[B3LYP-D4/C-PCM with 12 explicit outer waters] [Mn(NO3)2(H2O)4]⁰(aq), pentagonal bipyramidal, sextet, ligand bound by 3 O; ligand, in any protonation state: nitrate: average distance from manganese to the oxygen donor atoms of the ligand = 2.411 angstrom, mean Mn–O(aqua) distance = 2.211 angstrom, number of solute–H···OH₂ hydrogen bonds to the outer waters = 6, no. of H-bonds accepted from outer H₂O = 7